Calculated properties

Compound  Case  Theory  Remark  net Si growth per cycle at 300 °C [atoms/nm²]  net Ti growth per cycle at 300 °C [atoms/nm²]  net Si growth per cycle at 400 °C [atoms/nm²]  net Ti growth per cycle at 400 °C [atoms/nm²]
thermal ALD of TiSi2 on Si-terminated C49-TiSi2(021) (axes a < c < b) from Ti(N(CH3)2)2Cl2, then SiH3CH3  doses: 10 Pa for 2 s then 100 Pa for 10 s, with 5 s purges  a mean-field microkinetic model on rev-vdW-DF2 (worse than guessing on published processes)  this model missed its lab check; growth from the precursor alone may be false; the model has no sink for the precursor's carbon, so any that stays limits growth; saturation is unsure, as dense layers rebuild the surface; no growth of TiSi2, with solid C favoured; that may be false, as this functional puts deposition too far uphill; the precursor alone deposits more if its residues can form a compound  0.00  0.00  0.00  0.00